Calculated properties

Formula & Space group & Functional & DOS(E_F) [per eV per atom] \\
\hline
Y5Sc4Al4 & C2/m & r2SCAN & 0.78 \\
Ba2SrIr & Immm & r²SCAN+rVV10 & 0.67 \\
MnFeNi6 & P4/mmm & r2SCAN & 0.43 \\
YMgAuGa & F-43m & r2SCAN & 0.29 \\
TiFeCo2Ir2Al2 & P-4m2 & r2SCAN & 0.19 \\
BaAl2Si2 & I4/mmm & r2SCAN & 0.29 \\
BaZnSi & P63/mmc & r2SCAN & 0.23 \\
BaNi5 & P6/mmm & r2SCAN & 0.83 \\
Ni12ZnSn3 & P4/mmm & r2SCAN & 0.64 \\
Sc3AuC & Imma & r2SCAN & 0.78 \\
Y6C2AsSe3 & C2/m & r2SCAN & 0.18 \\
In2SnTe2 & C2/m & r²SCAN+rVV10 & 0.019 \\
TaFeAl & Imma & r2SCAN & 0.48 \\
Zr4CoN2 & Cmcm & r2SCAN & 0.42 \\
Y2AgSi & Amm2 & r2SCAN & 0.51 \\
ScAg2Zn10 & Fmmm & r2SCAN & 0.39 \\
FePt3Cu & C2/c & r2SCAN & 0.62 \\
VCuZn2 & P4/mmm & r2SCAN & 0.32 \\
Nd2BC & C2/m & r²SCAN+rVV10 & 0.54 \\
Ba3Ta2O7 & I4/mmm & r2SCAN & 0.23 \\
V2W3Cr4 & P-3m1 & r2SCAN & 0.48 \\
CaCoC & P-1 & r2SCAN & 0.53 \\
La2FeGe2 & C2/m & r2SCAN & 0.35 \\
Ca2CoIr3Ga4 & P-4m2 & r2SCAN & 0.47 \\
URh2Ge2 & I4/mmm & r2SCAN & 0.71 \\
Pt2ZrIn & P63/mmc & r2SCAN & 0.52 \\
AgZn14Al & Amm2 & r2SCAN & 0.21 \\
BaY5Bi6 & C2/m & r²SCAN+rVV10 & 0.23 \\
BaSr2Pt & Cc & r2SCAN & 0.71 \\
Ta2VRh5 & Pbam & r2SCAN & 0.47 \\
AgNi2Te3 & P-3m1 & r2SCAN & 0.22 \\
Pd3PtZn6 & P21/m & r2SCAN & 0.29 \\